[r²SCAN+rVV10] WZnPb₂O₆ (space group #8): volume = 13.5 Å³/atom
[HSE] ScCs₃SiS₅ (space group #12): computed least direct gap = 3.33 eV, density = 2.95 g/cm³
[r²SCAN] Mn₂Co₃Li₅O₁₀ (space group #5): computed band gap = 0.91 eV
[DD-r²SCANH with spin-orbit coupling] WSrO₄ (space group #141): computed band gap = 8.03 eV